DFT-r2SCAN predicts that orthorhombic ordered Na2AuSb0.5P0.5 (Amm2, #38) has a minimum Au–P interatomic distance of 2.39 Å, a minimum Au–Sb interatomic distance of 2.69 Å, a minimum Na–P interatomic distance of 3.03 Å and a minimum Na–Sb interatomic distance of 3.07 Å.
DFT-r2SCAN gives monoclinic K2Na3P3O10 (C2/c, #15) a mh* along b of 2.1 m0 and a hole eff. mass (a direction) of 2.2 m0.
DFT-r2SCAN predicts that orthorhombic Ca6Zn5Ga (Cmmm, #65) has a per-atom electron population of the occupied Zn(3d) states of 10, a normalized first moment of the occupied Zn 3d projected density of states about EF of -7.19 eV, a per-atom electron population of the occupied Ga(4s) states of 1.7, a normalized first moment of the occupied Ga 4s projected density of states about EF of -5.70 eV, a per-atom electron population of the occupied Ga(4p) states of 3.5 and a normalized first moment of the occupied Ga 4p projected density of states about EF of -1.21 eV.
r²SCAN+U predicts that triclinic MgCr3(SO4)6 (P1, #1) has a hole effective density of states (Nv) at 300 K of 1.8e+20 cm⁻³, a ΔE to next VB (same spin) of 0.05 eV and a depth of the opposite-spin valence-band top below the VBM of 0.53 eV.
DFT-r2SCAN gives La2Cu3Ga2 (C2/m) an unscreened Drude plasma frequency ħω_p of 3.28 eV, a minimum unscreened plasma energy over polarizations of 2.44 eV, a position of the lowest plasmon resonance of 12.52 eV, a LSPR quality factor −ε′/ε″ (λ = 633 nm) of 0.46, a solar-weighted absorptance of an optically thick sample of 40 % and a visible transmittance T_vis at a film thickness of 10 nm of 32 %.
DFT-r2SCAN predicts that Zr3C2Bi (P63/mmc) has a real part of the relative permittivity at 633 nm of -6.3 and an absorptive part ε2 of the complex permittivity for 633 nm light of 15.
DFT-r2SCAN predicts that orthorhombic La2Au5Ge3 (Ibam, #72) has a per-atom electron population of the occupied La(5d) states of 2.1, a normalized first moment of the occupied La 5d projected density of states about EF of -2.58 eV, a per-atom electron population of the occupied La(4f) states of 0.2, a normalized first moment of the occupied La 4f projected density of states about EF of -2.01 eV, a per-atom electron population of the occupied Au(5d) states of 9.6 and a normalized first moment of the occupied Au 5d projected density of states about EF of -5.00 eV.
r²SCAN+rVV10 predicts that MgCd3Te4 (Amm2) has a per-atom electron population of the occupied Cd(4d) states of 10, a centroid of the occupied Cd 4d PDOS (E_VBM = 0) of -8.18 eV, a per-atom electron population of the occupied Te(5s) states of 1.9, a centroid of the occupied Te 5s PDOS (E_VBM = 0) of -10.62 eV, a per-atom electron population of the occupied Te(5p) states of 5.1 and a centroid of the occupied Te 5p PDOS (E_VBM = 0) of -1.87 eV.
DFT-r2SCAN gives tetragonal Fe5Pt4 (I4/mmm, #139) a Drude plasma frequency of 5.09 eV, a Fermi velocity vF (rms) of 6.22 ×10⁵ m/s, a product of electrical resistivity ρ and carrier mean free path λ of 14.5 ×10⁻¹⁶ Ω m², a lowest Drude plasma frequency of 4.70 eV, a maximum plasma frequency of 5.27 eV and a product of bulk resistivity and mean free path (ρ0λ) along the optimal axis of 13.7 ×10⁻¹⁶ Ω m².
DFT-r2SCAN predicts that SrHg2 (Imma) has a DOS at EF of 0.57 per eV per atom.
r²SCAN+rVV10 predicts that orthorhombic Na2MgI2Br2 (Cmmm, #65) has a cell volume per atom of 30.6 Å³/atom.
DFT-r2SCAN gives orthorhombic Cs2RuO4 (Pnma, #62) an energy above hull (E_hull) of 0.0 meV per atom, an atomization energy per atom of 4.22 eV per atom and a volumetric mass density of 4.51 g/cm^3.
DFT-r2SCAN predicts that tetragonal PdPt4Zn5 (P4/mmm, #123) has a real part of the relative permittivity at 633 nm of -5.5 and an absorptive part ε2 of the complex permittivity for 633 nm light of 14.
r²SCAN+rVV10 gives triclinic C15H13MnNO5 (P-1, #2) a single-crystal elastic constant C45 of 0.5 GPa, a single-crystal elastic constant C46 of 2.4 GPa and a single-crystal elastic constant C56 of 0.6 GPa.
DFT-r2SCAN gives trigonal GaNbF6 (P312, #149) a calculated Eg^dir of 3.63 eV.
DFT-r2SCAN predicts that orthorhombic Y2Ni3B6 (Cmmm, #65) has a spectral extent of optical hyperbolicity of 0.00 eV and an average imaginary part of the interband relative permittivity (800–2500 nm) of 36.
DFT-HSE06 predicts that trigonal KAgAl2Br8 (P-3, #147) has a calculated VBM–CBM gap of 4.43 eV.
DFT-r2SCAN predicts that PrNiGe2 (Cmcm) has an average partial charge on praseodymium by Bader partitioning of 1.53 e, an average partial charge on nickel by Bader partitioning of -0.48 e and an average partial charge on germanium by Bader partitioning of -0.52 e.
r²SCAN+rVV10 gives tetragonal CuZnTe2 (I-42d, #122) a spectral extent of optical hyperbolicity of 0.00 eV and an average imaginary part of the interband relative permittivity (800–2500 nm) of 11.
DFT-r2SCAN predicts that tetragonal La2Pd5Ge (I4mm, #107) has a shear modulus of 12.8 GPa, a Young's modulus E of 36.5 GPa, a Poisson's ratio ν of 0.42, a volumetric mass density of 9.03 g/cm^3, a modulus of hydrostatic compression of 76.7 GPa and a universal anisotropy index A^U of 14.
DFT-r2SCAN gives monoclinic Y8RhPd2 (C2/m, #12) a single-crystal elastic constant C44 of 27.6 GPa, a single-crystal elastic constant C55 of 12.4 GPa, a single-crystal elastic constant C66 of 26.8 GPa, a single-crystal elastic constant C15 of -5.1 GPa, a single-crystal elastic constant C25 of 1.0 GPa and a single-crystal elastic constant C35 of -10.2 GPa.
DFT-r2SCAN gives monoclinic YMg11Ag (C2/m, #12) a CIELAB lightness of 90, a CIELAB a* of 0.00, a CIE b* of -2 and a CIELAB chroma of 2.
r²SCAN shifted to the HSE06 gap gives triclinic Ba2UOsO8 (P-1, #2) a n(0) of 2.07, an electronic dielectric constant of 4.29, a refractive index n (λ = 589 nm) of 2.17, a Δn (long-wavelength limit) of 0.310, a refractive-index anisotropy at 589 nm of 0.410 and a lowest photon energy with direct absorption coefficient α_dir ≥ 1 μm⁻¹ of 2.01 eV.
DFT-r2SCAN gives C15 ScAl2 (Fd-3m, #227) an average partial charge on scandium by Bader partitioning of 1.36 e and an average partial charge on aluminum by Bader partitioning of -0.68 e.
DFT-r2SCAN gives AgZnGa2 (Pmna) an Ag 4d projected DOS at the Fermi level (states/eV per Ag atom) of 0.053, a Zn 3d projected DOS at the Fermi level (states/eV per Zn atom) of 0.009, a Ga 4s projected DOS at the Fermi level (states/eV per Ga atom) of 0.10 and a Ga 4p projected DOS at the Fermi level (states/eV per Ga atom) of 0.28.
r²SCAN+U gives rhombohedral NiSnF6 (R-3, #148) an electric field gradient (EFG) Vzz at fluorine nuclei of 13.9 ×10²¹ V/m² and an EFG asymmetry parameter η at the F site of 0.25.
DFT-r2SCAN predicts that Ba2PdSi3 (Fmmm) has a Drude plasma frequency of 2.66 eV, a Fermi velocity vF (rms) of 3.40 ×10⁵ m/s, a product of electrical resistivity ρ and carrier mean free path λ of 28.8 ×10⁻¹⁶ Ω m², a lowest Drude plasma frequency of 1.48 eV, a maximum plasma frequency of 3.18 eV and a product of bulk resistivity and mean free path (ρ0λ) along the optimal axis of 20.2 ×10⁻¹⁶ Ω m².
DFT-r2SCAN predicts that cubic WFe2Be (Fm-3m, #225) has an absolute local spin moment on Fe including SOC of 1.98 μB.
r²SCAN+rVV10 predicts that rhombohedral Tl4Ce3PuSe8 (R-3m, #166) has an onset of opposite-spin states below the top of the valence band of 0.66 eV and an onset of opposite-spin states above the bottom of the conduction band of 1.13 eV.
DFT-HSE06 gives orthorhombic ScPuS3 (Pnma, #62) a calculated Eg^dir of 2.36 eV.
DFT-r2SCAN gives tetragonal Pt6GaSn (I-42m, #121) an average partial charge on platinum by Bader partitioning of -0.38 e, an average partial charge on gallium by Bader partitioning of 0.96 e and an average partial charge on tin by Bader partitioning of 1.29 e.
DFT-r2SCAN gives orthorhombic HfVGa (Imma, #74) an electric field gradient (EFG) Vzz at hafnium nuclei of -10.2 ×10²¹ V/m², an EFG asymmetry parameter η at the Hf site of 0.25, a magnitude of e²qQ/h at the Hf site of 827 MHz, a highest zero-field quadrupole resonance frequency of the Hf nuclei of 176 MHz, an electric field gradient (EFG) Vzz at vanadium nuclei of -2.33 ×10²¹ V/m² and an EFG asymmetry parameter η at the V site of 0.32.